Computed values

When graphite-type C(0001) covered by Au(001) is calculated with r2SCAN+rVV10 (remark: this method failed its lab check), the reversible work per unit area to separate the interface into two free surfaces is 0.49 J m-2 and the work of adhesion (lesser of the work of separation and twice the metal surface energy) is 0.49 J m-2. When Au on C (diamond) is measured, the work of adhesion is 0.12 J/m² (liquid metal, contact angle).
When NiAl(110) on AlPO4(10−12) (berlinite structure) is calculated with r2SCAN+rVV10 (remark: this method failed its lab check), the reversible work per unit area to separate the interface into two free surfaces is 0.66 J m-2, the work of adhesion (lesser of the work of separation and twice the metal surface energy) is 0.66 J m-2 and the contact angle θ is 132 degrees.